CaV₂O₅ (Pmmn) by r²SCAN+U+rVV10 -> ΔEf -2.80 eV per atom
Mg₃Rh₅B₂ (P4/mbm) by DFT-r2SCAN -> rigidity modulus 82 GPa, E 211 GPa